DFT results

formula; system; functional; remark; magnitude of the doping-induced change in the vacuum-level step [eV]
free-standing (101) slab of tetragonal (P42/nmc) ZrO2 with 6 cation layers; indexed on a 3.6 × 3.6 × 5.2 Å cell, with 2 H2O taken up on each face, doped with 1 Ti for Zr per 45 Å² cell, dopants in the middle layers; r2SCAN+rVV10; "not checked against measurements; sensitive to the arrangement of H"; 0.02